Calculated properties

The band of the Si-Cl stretch of Cl bonded to Si (one mode per cell) at the reacting site before the step SiH2Cl* → SiH* + HCl(g) (at two bonded surface atoms (Ge-SiH2Cl and Ge-H)) on H/Si(110) (H-capped everywhere but the reacting site) (1.3 nm² supercell) was studied in DFT (PBEsol), where its harmonic wavenumber equals 520 cm-1.

Within r2SCAN+rVV10, the band of the Mo-O stretch of OH bonded to Mo (mixed with the motion of the slab's own bonds; one mode per cell) at the reacting site after the step O-MoCl4* + H2O → O-MoCl3(OH)* + HCl (earlier: MoCl5 binds at O-H and loses Cl as HCl) on α-cristobalite SiO2(101) with 4.9 single silanols per nm² (1.6 nm² cell) (remark: such values missed their lab check in r2SCAN+rVV10; the product may have lower forms; less sure, as it couples to atoms that were held) is found to have a harmonic wavenumber of 726 cm-1.